First-principles data

Formula; Symmetry; System; Functional; Remark; Result
ordered Al0.5Ga0.5SI; Pc, monoclinic; -; LAK; doubtful: it includes the strain energy of another functional's geometry; formation energy -0.99 eV per atom
HfRuPdGa; I-4m2; neutral Ga vacancy, 32-atom cell; DFT-PBEsol; -; density of states within about 0.4 eV of the Fermi energy 0.399 states/eV per atom
SiTe; P-3m1, trigonal; -; hybrid DFT (HSE06); -; density of states within about 0.4 eV of the Fermi energy 0.181 states/eV per atom
ordered MgS0.5Se0.5; I-42d, tetragonal; substitutional iodine impurity at the sulfur site, I doping level: 25%; M06-SX; doubtful: the run may have ended in a false, metastable or unconverged electronic or spin state; "computed max. energy gap near EF 3.044 eV; computed energy of the lowest unoccupied state relative to the highest occupied state 0.000 eV; total spin moment per cell 0.500 μB; maximum atom-resolved spin moment 0.021 μB"
ordered In0.2Ga0.8P0.6As0.4; I-4m2, tetragonal; -; r2SCAN+rVV10; -; "computed max. energy gap near EF 1.347 eV; computed energy of the lowest unoccupied state relative to the highest occupied state 1.347 eV"
IrSn4; -; thin film exposing the (100) face, ~13 Å thick; hybrid DFT (HSE06); -; computed bandgap 0.00 eV
TiPt3Se8; P-3m1, trigonal; neutral selenium-site vacancy (site 3 of 4), calculated in a cell of 36 atoms; rVV10; -; density of states within about 0.4 eV of the Fermi energy 0.384 states/eV per atom
MgGeAs2; I-42d, tetragonal; substitutional molybdenum impurity at the magnesium site, 1 in every 8 substituted; r2SCAN+rVV10+SOC; doubtful: it includes the strain energy of another functional's geometry; substitutional energy 3.07 eV
CoAl5(10-10); P-3m1, trigonal; 4.9 Å thick film; DFT (r2SCAN); doubtful; degree of spin polarisation around EF -6.22 %
ScZnIn2; -; thin film exposing the (001) face, film thickness ca. 7 Å, {0001} surface in the underlying hexagonal setting, Ga substitution at the outermost In positions; HISS+SOC; -; density of states within about 0.2 eV of the Fermi energy 0.462 states/eV per atom
Ag4Cu3; C2/m, monoclinic; -; r2SCAN+D4; -; formation energy 0.09 eV per atom
CoNiB; Fdd2, orthorhombic; -; DFT (LDA); -; density of states within about 0.4 eV of the Fermi energy 0.903 states/eV per atom
Co2NiSi3; -; thin film exposing the (11-20) face, thickness ≈ 8 Å, indexed as {110} in the underlying cubic cell, Ir substituted for the outermost Co; DFT (r2SCAN); -; computed bandgap 0.00 eV
Ta3Nb4Rh; -; thin film exposing the (110) face, roughly 9 Å in thickness, outermost Nb sites occupied by V; DFT-PBEsol; -; work function φ 4.49 eV
TaRhNiZn; I-4m2; (100) surface, 3.9 Å film; hybrid DFT (HSE06); -; work function φ 4.60 eV
Hf3N4; R-3m; (11-20) surface, 6.8 Å film; DFT-PBEsol; -; conduction band minimum below the vacuum level 2.54 eV
Mg3GaAlN4; Cc, monoclinic; -; hybrid DFT (HSE06); -; "computed max. energy gap near EF 3.346 eV; computed energy of the lowest unoccupied state relative to the highest occupied state 3.346 eV"
In4PAs3; R-3m; (11-20) surface, 9.9 Å film; DFT (LDA); doubtful: it includes the strain energy of another functional's geometry; surface energy σ 0.75 J/m2
Au12Ge(001); Im-3, cubic; 11.5 Å thick film; HISS; -; computed bandgap 0.00 eV
Mg6ZnGa; Amm2, orthorhombic; substitutional indium impurity at the gallium site, 1 in every 8 substituted; BLYP; doubtful: it includes the strain energy of another functional's geometry; substitutional energy 0.17 eV
IrF4; Fdd2, orthorhombic; -; DFT-PBEsol; -; magnetic moment 0.20 Bohr magnetons per atom
ordered Cd0.5Zn0.5S; -; thin film exposing the (110) face, ~10 Å slab cut parallel to the {21-30} planes of the hexagonal parent structure; hybrid DFT (HSE06); -; computed direct gap Eg,dir 2.802 eV
Cs2SrCdCl6; Fm-3m, cubic; neutral chlorine-site vacancy, calculated in a cell of 30 atoms; vdW-DF2; doubtful: a missing or small moment may come from starting with too little spin, or none; "computed max. energy gap near EF 2.375 eV; computed energy of the lowest unoccupied state relative to the highest occupied state 0.000 eV"
Pd3Te2; Ibam; (010) surface, 16.4 Å film; hybrid DFT (HSE06); doubtful: it includes the strain energy of another functional's geometry; surface energy σ 0.37 J/m2
TaPd9Ga2; P4/mmm, tetragonal; neutral palladium-on-tantalum antisite defect, calculated in a cell of 48 atoms; DFT (r2SCAN); doubtful: the cells may differ in a second way, such as a distortion that only some of them made, so their differences needn't come from the stated change; "mean radial shift ⟨Δr⟩ of the defect's first neighbours (negative if inward) 0.062 Å; maximum atomic displacement in the host lattice 0.233 Å"
LaTaGe; P4/nmm, tetragonal; -; DFT (r2SCAN); -; atomic volume 23.4 Å³ per atom
D019 MoIr3; -; substitutional chromium impurity at the molybdenum site, 1 in every 6 substituted; DFT (LDA); -; density of states within about 0.4 eV of the Fermi energy 0.678 states/eV per atom
Hf4MoGe3(101); I4/mcm, tetragonal; 7.0 Å thick film; DFT-PBEsol; -; work function φ 3.76 eV
Mg2IrInO6; R3, rhombohedral; -; TASK; not the ground state; maximum atom-resolved spin moment 1.226 μB
Sc2InN; Cmcm; (001) surface, 11.2 Å film; AM05; -; computed bandgap 0.00 eV
CrCo3Rh5; Imm2; -; DFT (r2SCAN); -; average nearest-neighbor distance around Co (CN = 12) 2.636 Å
ordered Cd0.5Hg0.5S(110); I-42d, tetragonal; 4.1 Å thick film; r2SCAN+SOC; -; computed bandgap 1.92 eV